First-principles data

[DFT (PBEsol)] AgHF2 (R-3m): volume = 13.8 Å³ per atom
[DFT (PBEsol)] cubic ZnTe, (110) in-plane biaxial strain of -1.5%: longitudinal speed of sound in a polycrystal = 3.889 km/s, transverse speed of sound in a polycrystal = 2.035 km/s, elastic Debye temperature = 224.8 K [measured: unstrained ZnTe (F-43m): longitudinal speed of sound = 3.8 km/s (298 K), Debye temperature = 220 K]